Simulation summary

ωB97M-V/SMD//B3LYP-D4 with no outer waters predicts that aqueous [La(C3H2O4)2(H2O)7]⁻ (tricapped trigonal prismatic, singlet, ligand bound by 2 carboxyl O; ligand, in any protonation state: malonate) has a q_IAO(La) of 1.64 e, a mean intrinsic atomic orbital charge per malonate ligand of -1.53 e, an average net charge per water ligand from IAO population analysis of 0.06 e and an intrinsic atomic orbital (IAO) charge of the most positive hydrogen of 0.420 e.